First-principles data

At the r2SCAN level, the actinium gallium fluoride AcGaF6 (No. 166) (external pressure of 8 GPa) shows a lowest zone-center optical phonon frequency (negative if imaginary) of -99.95 cm⁻¹.
According to r2SCAN, K3NaTe4O10 (No. 6) (remark: without LO-TO splitting) has a highest-frequency Γ mode without LO–TO splitting of 826 cm⁻¹.
According to LDA, the ruthenium palladium germanide RuPdGe2 (No. 123) has a ΔHf of -0.22 eV/atom.
At the rVV10 level, TlCdFCl2 (No. 11) shows a K0 of 24 GPa.